## HfO2 on Si(001) with an interfacial SiO2 layer, Si atom (bonded to 1 H at 1.49 Å, 2 O at 1.63 Å and 1 Si at 2.44 Å; bonded to the added H; 0.5 Å into the amorphous SiO2 from the Si/SiO2 interface at the channel's upper face) at interstitial H (charge 0; spin moment 1 μB; 1.4 Å into the amorphous SiO2 from the Si/SiO2 interface at the channel's upper face) in a stack
HSE06 ΔSCF results
remark: atoms' shifts narrowly missed their lab check; one small model of the interface; the mean of any spin-split line; the frozen core made Si's shifts 12% too large in test molecules; includes this model's interface dipole
Si 2p binding energy minus its mean over interior atoms of the silicon without the defect: 2.16 eV

## hexagonal La2O3 in P-3m1, Mn_La, charge -1, spin 5/2, about C3v symmetry, nucleus: La with 7 O at 2.37 to 2.82 Å, 3.91 Å from the atom with the most spin, mean of 6 alike
PBEsol on HSE06 geometries results
remark: hardly checked against measurements for such a metal; the isotropic part lacks core polarization
isotropic part of the ¹³⁹La hyperfine tensor: 0.89 MHz
anisotropic ¹³⁹La hyperfine coupling constant b (A∥ = a + 2b): 0.21 MHz

## Ru(acac)3* + H* → Ru(acac)2* + Hacac* step on ruthenium (10-11), Hacac: acetylacetone (enol), acac: acetylacetonate
r2SCAN+rVV10//rev-vdW-DF2 results
remark: the same calculation in rev-vdW-DF2 missed its lab check; close to its periodic image, so may depend on the cell's size; the saddle is only one stage's, and another may be higher; the barrier may be far too high, as the path may not begin at the reactant's lowest pose; DFT didn't follow the whole path
E_a relative to separately adsorbed reactants: 1.73 eV

## Ni(111) with a single adatom, reaction Ni(PF3)2* + PF3(g) → Ni(PF3)3* at the added Ni atom (originally bonded to 3 Ni), 1.30 nm² cell
r2SCAN+rVV10 results
remark: not checked against measurements; a state may be metastable
reaction energy for uptake of the ligand: -1.62 eV

## wurtzite GaN in P63mc, Fe on Ga's site next to Ge on Ga's site, charge +1, spin 5/2, about Cs symmetry
r2SCAN on HSE06 geometries results
summed spin population Σρ(Fe): 4.00 electrons
summed spin population Σρ(Ga): 0.12 electrons
summed spin population Σρ(Ge): 0.01 electrons
summed spin population Σρ(N): 0.88 electrons

## zinc blende GaP, Nb_Ga, net spin 1 μB at charge +1 and 2 μB at charge 0
HSE06 results
mass-weighted displacement ΔQ between charge states +1 and 0: 1.14 amu^½ Å
maximum atomic displacement between charge states +1 and 0: 0.04 angstrom

## amorphous In-Ga-O with In:Ga = 1:5, Ga atom (with a share of the trapped electrons; neighbours O at 1.96, 2.00 and 2.15 Å; nearest metal In at 2.96 Å; 3.25 Å from the defect) at an O vacancy holding one H (charge -1; as H on metal; the missing O was bonded to 3 Ga; nearest metals Ga at 2.0 Å, Ga at 2.2 Å, Ga at 2.2 Å, Ga at 3.4 Å and In at 3.5 Å)
r²SCAN results
remark: not checked against measurements; a learned potential made the glass; it may ionize in a larger cell; metals trap two of the electrons, and in HSE06 such forms are almost never as stable as charge +1; without the cell's charged background, about 0.2 eV higher per unit of positive charge; with the core hole its sign may differ
initial-state Ga 1s binding energy relative to the average for gallium in the defect-free film: -0.16 eV
initial-state chemical shift of the Ga 1s XPS binding energy from the same atom's defect-free value: -1.01 eV

## third transition state for cleavage of the Si–O bond in the SiO2 cluster model Si(OH)3-OSi(OSiH3)3 by HF2⁻ in aqueous solution, 3 further explicit waters, etchant at 1 mol/L, associative path; at this point: Si-O breaks
ωB97M-V/SMD//B3LYP-D4 results
Si–O(leaving group) Wiberg bond index: 0.23
charge of the central Si in Knizia's intrinsic atomic orbital scheme: 1.94 e
IAO atomic charge on the departing O atom: -0.88 e

## bond scission in SiH2Cl2* yielding SiHCl2* + H* on Si-terminated NbSi2(10-12) after adsorption of an additional 13.7 Si atoms nm⁻², 1.53 nm² cell
rev-vdW-DF2 results
remark: this method missed its lab check on clean surfaces' barriers; the layer has a lower arrangement that the search missed; the surface itself rearranges
E_TS − E_IS, with the adsorbed reactant as initial state: 0.59 eV
apparent activation energy relative to the gas-phase reactant: 0.14 eV

## hydroxylated monoclinic HfO2(-111), with 2.3 terminal OH and 2.3 bridging OH per nm², surface O atom (bonded to H and Hf, and to Ti of the adsorbate; 0.1 Å above the adsorbate-free surface's top heavy atom) beside intact adsorbed TiF4, coverage 0.76 per nm²
r2SCAN on r2SCAN+rVV10 geometries results
atoms-in-molecules (AIM) charge on O in the ground state: -1.25 e
Bader charge of O with the core hole (hole charge included): -0.81 e

## alpha-cristobalite SiO2 (101) surface carrying 4.9 × 10¹⁴ single silanols/cm², band of the umbrella of CH3 bonded to O (2 modes per cell) at the reacting site after the step O-Hf(OMe)3* + H2S → O-Hf(OMe)2(SH)* + MeOH (earlier: Hf(OMe)4 monomer binds at O-H and loses OMe as MeOH), 1.6 nm² cell
r2SCAN+rVV10 results
remark: such values missed their lab check in r2SCAN+rVV10; the product may have lower forms
ω_harm (intensity-weighted mean): 1472 cm⁻¹
harmonic frequency of the deuterated isotopologue (D replacing H): 1100 cm⁻¹

## the reaction H2O* → OH* + H* on Rh(211) precovered with 1.7 acac per nm², 1.78 nm² cell, acac: acetylacetonate
harmonic transition-state theory on optB88-vdW//rev-vdW-DF2 results
remark: the same calculation in rev-vdW-DF2 missed its lab check on clean surfaces' barriers; any barrier to entering the layer is left out
log10 of the reactive uptake coefficient at 300 °C, excluding site blocking by the layer: -2.2

## bare GaAs(110), C atom (bonded to 3 H and C; one of 2 alike) of intact adsorbed AlMe2(OiPr), coverage 0.74 per nm²
HSE06 ΔSCF on r2SCAN+rVV10 geometries results
remark: not checked against measurements
C 1s core-level shift with respect to C bound to 3 H and one C in gas-phase dimethylaluminum isopropoxide (DMAI): -0.72 eV

## ordered Hf0.5Zr0.5O2 in Pc, Ta_Hf-V_Hf associate, an ordered alloy, in its lowest form at each charge
HSE06 results
remark: not checked against measurements
(1-/3-) defect level above the top of the valence band: 1.80 eV
pressure coefficient of the (-1/-3) charge transition level with respect to the valence band edge: 15 meV/GPa
pressure coefficient of the (-1/-3) transition level relative to the conduction band, as depth below the CBM: -4 meV/GPa

## Sn on Zr's site in amorphous Zr41Si11N48, mean over sites
RPBE on r2SCAN geometries results
remark: not checked against measurements; a learned potential made the glass
ΔE_sub, reference: bulk Sn, bulk Zr: 4.15 eV

## interstitial H in amorphous In-Sn-Zn oxide (In:Sn:Zn = 1:1:1), charge -1, with H bonded to Sn at 1.74 Å, Zn at 1.94 Å, In at 2.21 Å, and 2.21 Å from the nearest O
r²SCAN results
remark: a learned potential made the glass; this method's wavenumbers just missed their lab check
highest harmonic wavenumber of H: 1791 cm⁻¹
net Bader charge of H: -0.44 e

## hydroxylated α-Al2O3(0001) (15.3 bridging OH nm⁻²), reaction O-H* + O-Sn(OH)3* → (O)2Sn(OH)2* + H2O (condensation; following O-H* + SnCl4 → O-SnCl3* + HCl and then O-SnCl3* + H2O → O-SnCl2(OH)* + HCl and then O-SnCl2(OH)* + H2O → O-SnCl(OH)2* + HCl and then O-SnCl(OH)2* + H2O → O-Sn(OH)3* + HCl; the grafted Sn is bonded to one O and two OH of the surface), 1.37 nm² cell
transition-state theory on HSE06-D3(BJ)//r2SCAN+rVV10 results
remark: not checked against measurements; a higher saddle may lie on the way; the products lie above the transition state
log₁₀ k at 100 °C (barrier crossing, k in s⁻¹): 5.0
log₁₀ k at 200 °C (barrier crossing, k in s⁻¹): 6.5
log₁₀ k at 300 °C (barrier crossing, k in s⁻¹): 7.5
log₁₀ k at 400 °C (barrier crossing, k in s⁻¹): 8.2

## Ge dangling bond back-bonded to three Ge atoms near the GeO2/Ge(111) interface, 0.9 Å into the Ge from interface 2, total charge 0, reaction: Ge• + H2 → Ge-H + H
r2SCAN+rVV10 results
remark: one path at one site in one model; not checked against measurements
reaction energy for infinitely separated reactants and products: 1.51 eV

## a-In-W-Zn-O (In:W:Zn = 3:1:2) containing an H_i defect
r²SCAN results
remark: a learned potential made the glass; not checked against measurements; the RPA puts such levels lower in energy; single trapped electrons weren't searched, and may be lower in hybrids
inter-sample SD of the (+1/-1) defect transition level from each charge state's minimum-energy site (non-hydride configurations excluded at q = -1): 0.15 eV
spread (σ) between samples of the ε(+1/-1) level, each charge at its own most stable site: 0.26 eV

## CH2NCH* → CH2NC* + H* step on a η2-CuAl(001) slab with Al/Cu termination, Miller indices referred to axes b < c < a
optB88-vdW//rev-vdW-DF2 results
remark: not checked against measurements
reaction energy at infinite separation of the adsorbed species: 0.75 eV

## Br/Pd(111) with 3.8 Br atoms nm⁻² adsorbed on the originally clean surface, reaction Br(g) → Br(surface), 0.79 nm² cell
rev-vdW-DF2//r2SCAN+rVV10 results
remark: r2SCAN+rVV10 missed its lab check; its electronic state is in doubt; r2SCAN+rVV10's magnetism here may be an artefact
average reaction energy from zero to this coverage: -3.08 eV

## gaseous Ge(SiH3)2, name: bis(silyl)germanium
binary-encounter-Bethe (BEB) theory on G0W0 levels//ωB97X-D3(BJ) results
remark: this method missed its lab check
peak electron-impact total ionization cross section (TICS): 14.3 Å²

## dissociation of adsorbed TaF5 into adsorbed TaF4 and F on the Ta-covered, Al-terminated Al3Ta(110) surface (17.9 Ta nm⁻²), 1.4 nm² cell
rev-vdW-DF2 results
remark: this method missed its lab check on clean surfaces' barriers; an adsorbed state may be short-lived; it may split as it lands
E_TS − E_IS, with the adsorbed reactant as initial state: 0.14 eV

## C in Fd-3m, interstitial O at the 30° Shockley partial, Burgers vector 1/6⟨112⟩, line along ⟨110⟩, glide plane (111), core structure: glide set, with its core atoms paired along the line, one defect per 10.1 Å of line
r²SCAN results
remark: this method missed its lab check in Si
binding energy to the dislocation in charge state 0 (positive = attractive): 5.00 eV

## Rh interstitial in a-As2Se3, charge 0, mean over cells' lowest sites
PBEsol on r2SCAN geometries results
remark: not checked against measurements; a learned potential made the glass; the guest binds to a flaw of the glass in some cells
formation energy in the Rh-rich limit (bulk Rh reference): -0.49 eV
incorporation energy relative to an isolated Rh atom: -7.17 eV

## hexagonal SiC in P6_3mc, substitutional Nb on the Si site at the C core of the basal 90° Shockley partial dislocation, 4H polytype, Burgers vector 1/3⟨1-100⟩, line along ⟨11-20⟩, glide plane (0001), core structure: glide set, with the double-period reconstruction, one defect per 12.3 Å of line
r²SCAN results
remark: not checked against measurements; an electronic state is unsure
ε(+1/-1) − E_VBM,bulk at the core: 1.01 eV
charge transition level ε(+1/0) in the bulk, relative to the VBM: 1.78 eV
charge transition level ε(0/-1) in the bulk, relative to the VBM: 2.43 eV

## a-InGaZnO (In:Ga:Zn = 1:4:1), O atom (bonded to 2 Ga and 1 Zn at 1.82 to 2.00 Å) (the lower in coupling of 2 such), defect-free, quenched sample 4
HSE06 on r2SCAN geometries results
remark: such values missed their lab check; a learned potential made the glass
¹⁷O quadrupolar coupling constant C_Q: 4.87 MHz

## CoH(PF3)4 adsorbed on Co/Si-terminated CoSi(100) precovered with 5.1 P per nm², 1.56 nm² cell
optB88-vdW//rev-vdW-DF2 results
remark: the same calculation in rev-vdW-DF2 missed its lab check on clean surfaces
E_ad (negative = bound): -0.76 eV
coverage-induced change in adsorption energy from the clean surface (positive if weaker): 0.19 eV

## OsAl in Pm-3m, Sn migration by the vacancy mechanism, on Os's site, paired with a vacancy of Os
r²SCAN results
q_Bader(Sn) at the transition state: -0.34 e
Sn magnetic moment at the saddle point: 0 μB
relaxation volume at the saddle point: 10.6 Å^3
d_min(Sn-Al) at the TS: 2.75 angstrom
d_min(Sn-Os) at the TS: 2.88 angstrom

## orthorhombic Pca2₁ Hf0.5Zr0.5O2, (101) film at -1% biaxial strain, one quasi-random Hf16Zr16O64 cell, uniform polarization reversal with the polar and spacer layers swapping roles
r²SCAN results
remark: the same calculation in r2SCAN+rVV10 missed its lab check; real films switch at far lower fields
E_c,int from the path's maximum slope, forward direction: 11.0 MV/cm
backward intrinsic coercive field (maximum-slope estimate from the switching path): 12.1 MV/cm

## cerium-doped rocksalt ZnO, dopant site fraction 2.08%, compensating cation-vacancy site fraction 2.08%, stress-free, one quasi-random Zn46CeO48 cell
r²SCAN results
remark: the same calculation in r2SCAN+rVV10 missed its lab check
relative energy with respect to the wurtzite phase: 179.3 meV per formula unit

## cubic BN in F-43m, Cr_B, charge -1, spin 2, about Cs symmetry, nucleus: B with 4 N at 1.50 to 1.58 Å, 2.61 Å from the atom with the most spin
PBEsol on HSE06 geometries results
isotropic component of the boron-11 hyperfine interaction: 4.01 MHz
b(¹¹B) (A∥ = a + 2b): 1.08 MHz
e²qQ/h for ¹¹B: -0.42 MHz
spin-up minus spin-down electron count in the atom's Voronoi cell: 0.033 electrons